Formula  Space group  System  Method  Mean bond length d_Si–As from the defect Si to its 4 nearest As atoms (64-atom host supercell, 1×1×1 k-mesh) [angstrom]  Total spin magnetic moment [Bohr magnetons]
CuAu-I ordered InGaAs2  P-4m2  Si on Ga's site next to a vacancy of In, In and Ga in alternate (001) planes (the real alloy is mostly random), charge 0, C1 symmetry  r²SCAN  2.421  2